First-principles data

compound & theory & energy from the start [eV] \\
\hline
Si: silicon with 1 B, 1 O and 1 H added, and 2 Si removed, structure 9da378 & PBEsol & 0.53 \\